First-principles data

1. ordered ZnSn0.5Si0.5P2 (I-4), Gd-for-Zn substitution, Wyckoff position 2c at (0, 0.5, 0.25): r2SCAN with HSE06 band edges number of unpaired non-4f electrons (q = +1) 0.00, number of unpaired non-4f electrons (q = 0) 1, number of unpaired non-4f electrons (q = -1) 0.00
2. monoclinic WO3 (P21/c), Gd on W's site, site 4e at 0.03 0.03 0.28: r2SCAN with HSE06 band edges number of unpaired non-4f electrons (q = +3) 0.00, number of unpaired non-4f electrons (q = +2) 1
3. RbMoO3(IO3) (rubidium molybdenyl iodate) (Pna21), Pr-for-Rb substitution: r2SCAN with HSE06 band edges (remark: further charges may be stable) number of unpaired non-4f electrons (q = 0) 2
4. GeS2 (I-42d), Ho on Ge's site: r2SCAN with HSE06 band edges number of unpaired non-4f electrons (q = +3) 0.00, number of unpaired non-4f electrons (q = 0) 1, number of unpaired non-4f electrons (q = -1) 0.00
5. Tm6UO12 (R-3), U on Tm's site: r2SCAN with HSE06 band edges (remark: further charges may be stable) number of unpaired non-4f electrons (q = +1) 2
6. Ba2NdSbO6 (R-3), Nd vacancy defect: r2SCAN with HSE06 band edges number of unpaired non-4f electrons (q = 0) 1, number of unpaired non-4f electrons (q = -1) 0.00